Calculated properties

| crystal | space group | theory | result |
|---|---|---|---|
| monoclinic Ba3Zn4Si2 (barium zinc silicide) | C2/m | r2SCAN | minimum Zn–Si interatomic distance 2.48 angstrom; minimum Ba–Si interatomic distance 3.48 angstrom; minimum Ba–Zn interatomic distance 3.49 angstrom |
| orthorhombic Ti-Pt-Zn compound Ti4PtZn3 | Pmma | r2SCAN | density of states at the Fermi level 0.61 per eV per atom |
| hexagonal Nb-Ru-Sn compound NbRuSn | P-62m | r2SCAN | D(E_F) with spin-orbit interaction 0.39 per eV per atom |
| monoclinic AgCuBr2 (silver copper bromide) | Cm | r²SCAN+SOC | r2SCAN E_g w/ SOC 1.42 eV |
| orthorhombic Sc5Ga2Te2 (scandium gallium telluride) | Cmce | r2SCAN | plasma frequency ω_p 1.48 eV; v_F,rms 2.16 ×10⁵ m/s; ρλ 51.8 ×10⁻¹⁶ Ω m²; ω_p,min 1.38 eV; Drude plasma energy (maximum over directions) 1.57 eV; resistivity × MFP along the best axis 46.6 ×10⁻¹⁶ Ω m² |
| tetragonal Ir-Pt-Ga compound IrPtGa2 | P4/mmm | r2SCAN | plasma frequency ω_p 7.03 eV; v_F,rms 10.5 ×10⁵ m/s; ρλ 10.8 ×10⁻¹⁶ Ω m²; ω_p,min 5.65 eV; Drude plasma energy (maximum over directions) 9.18 eV; resistivity × MFP along the best axis 6.57 ×10⁻¹⁶ Ω m² |
| La2Ru4IrB4 | Fmmm | r2SCAN | heat of formation -0.6 eV per atom |
| ScPt2In7 | I4/mmm | r2SCAN | mean atoms-in-molecules (AIM) basin volume for Sc 13.6 Å3; mean atoms-in-molecules (AIM) basin volume for Pt 25.2 Å3; mean atoms-in-molecules (AIM) basin volume for In 22.9 Å3 |
| tetragonal AgCu2Se4Si | I-42m | r2SCAN | mean atoms-in-molecules (AIM) basin volume for Ag 22.1 Å3; mean atoms-in-molecules (AIM) basin volume for Cu 14.9 Å3; mean atoms-in-molecules (AIM) basin volume for Si 9.3 Å3; mean atoms-in-molecules (AIM) basin volume for Se 28.5 Å3 |
| trigonal ZnMnCl6 (zinc manganese chloride) | P-31m | r²SCAN+U+rVV10 | density of states effective mass for electrons 20 m_0; effective conduction band density of states (300 K) 2.2e+21 per cm³; energy difference from the first conduction band to the next with the same spin 0.00 eV; hole mass 2.7 m_0; valence band DOS mass 4.0 m_0; N_v at 300 K 2e+20 per cm³ |
| orthorhombic La-Sc-Ga compound La3ScGa2 | Ibam | r2SCAN | K_0 46 GPa |
| orthorhombic Ho2CrS4 (holmium chromium sulfide) | Pca21 | r2SCAN | atomic volume 21 Å³/atom |
| tetragonal Cs2RbCu2F7 (cesium rubidium copper fluoride) | I4/mmm | r2SCAN | heat of formation -2.4 eV per atom |
| tetragonal NaZnCrO4 (sodium zinc chromium oxide) | I-4 | r²SCAN+U | basal-plane hole effective mass 2.5 m_0; hole effective mass along c 20 m_0 |
| tetragonal BrCsI2Mn | I4cm | HSE06 | calculated VBM–CBM gap 3.4 eV |
| monoclinic AgAsO6Sb | C2/c | r2SCAN | density of states effective mass for electrons 6.3 m_0; effective conduction band density of states (300 K) 3.9e+20 per cm³; energy difference from the first conduction band to the next with the same spin 2.07 eV; hole mass 1.5 m_0; valence band DOS mass 3.2 m_0; N_v at 300 K 1.5e+20 per cm³ |